Computed values

1. InGaZnO₄ with an amorphous structure, In atom (bonded to 5 O; 2.57 Å from the defect) at interstitial H (charge -1; as H on metal; nearest metals In at 1.7 Å, Ga at 2.4 Å, In at 2.6 Å, In at 3.1 Å and In at 3.2 Å): HSE06 on r²SCAN geometries (remark: such values missed their lab check, which had only other elements; a learned potential made the glass; usually not the lowest form at this charge) C_Q (e²qQ/h) of ¹¹⁵In -222 MHz
2. amorphous SiO2 with 1.4 free OH per nm², reaction Si* + Hacac(g) → Si(acac)* + H* (on O) at a top Si atom (originally bonded to 4 O), 1.45 nm² cell: r²SCAN+rVV10 (remark: not checked against measurements; one patch of a glass that a learned potential made; the site is in a strained three-membered ring; the surface is metastable, as it has a lower form) energy change on ligand uptake -1.56 eV